Calculated properties

## IrBa$_2$O$_4$ (space group I4/mmm, no. 139)
r²SCAN results
remark: the magnetic order is undecided
magnetic moment: 0.12 μB per atom